Simulation summary

Within r2SCAN+rVV10 with HSE06 band edges, Ag3TaS4 [P-43m, No. 215] is found to have a p-type doping limit above the VBM of 0.08 eV and a depth of the n-type pinning level below E_C of 1.11 eV.

The Si vacancy (VSi) in InSiTe [R-3m, No. 166] was studied in r2SCAN+rVV10 with HSE06 band edges (remark: further charges may be stable), where its double acceptor level (−1/−2) above E_v equals 0.38 eV and its double acceptor level (−1/−2) below E_c equals 0.52 eV.

Within r2SCAN meta-GGA, the Zn-vacancy pair (ZnIn–VIn) in cubic In2O3 is found to have a metastable triple acceptor level (−2/−3) above E_v of 1.61 eV.

The (001) surface of LiNb3O8 [P21/c] (ending in O over O, from the bulk band edges) was studied in r2SCAN meta-GGA, where its electron affinity equals 5.39 eV.

Within r2SCAN+rVV10 with HSE06 band edges, the Te vacancy (VTe) in ordered CuIn0.5Al0.5Te2 [I-4, No. 82] (at the chemical potential limit most favorable to the defect) is found to have a defect formation energy E^f for a mid-gap Fermi level of 2.08 eV.

The (11-1) surface of TiGe2O6 [C2/c] (ending in O over Ge, from the bulk band edges) was studied in HSE06 hybrid DFT, where its electron affinity equals 4.29 eV.

Within r2SCAN meta-GGA, the neutral Ba vacancy (VBa) in Ba3Lu4O9 [R3, No. 146] (3a site (0, 0, 0.58), Ba-rich conditions) is found to have a defect formation energy without geometry optimisation of 9.23 eV and a net moment change of 1.8 μ_B.

A disordered solid solution of ZnSnSb1.25As0.75 [I-42d, No. 122] was studied in HSE06 hybrid DFT, where its computed energy gap equals 0.34 eV.

Within HSE06 hybrid DFT, the (001) surface plane of CsMn2V2O7Cl [Pma2, No. 28] (Mn termination above Cl, from the bulk band edges) is found to have a valence band maximum below the vacuum level of 5.76 eV.

Within r2SCAN with HSE06 band edges, F substituting for O (FO) in Au2O3 [Fdd2, No. 43] (8a (0, 0, 0.06)) is found to have a donor level (+1/0) above E_v of 1.52 eV, a donor level (+1/0) below E_c of 0.99 eV, an acceptor level (0/−1) above E_v of 2.06 eV and an acceptor level (0/−1) below E_c of 0.46 eV.

Within r2SCAN+U+rVV10, Ca3MnBr8 [R-3m] is found to have an overall nucleus-to-nucleus thickness of the 2D sheet of 3.20 angstrom, a single-layer strain on separation from the parent crystal of -0.2 %, a d_interlayer (bulk) of 6.27 angstrom and a d_min (interlayer, atom to atom) of 3.88 angstrom.

The (01-15) surface plane of 3R delafossite YCuO2 (a half-occupied layer of YO2 termination above Cu, from the bulk band edges) was studied in HSE06 hybrid DFT, where its electron affinity equals 2.00 eV.